Simulation summary

r²SCAN+U+rVV10 run on NaCu2RuCl8 (P-1) finished: mean Bader charge (Na) = 0.89 e, mean Bader charge (Cu) = 0.82 e, mean Bader charge (Ru) = 1.42 e, mean Bader charge (Cl) = -0.49 e
r2SCAN run on Al2HfSc9 (P4/mmm, tetragonal) finished: magnetic moment = 0.00 μB/atom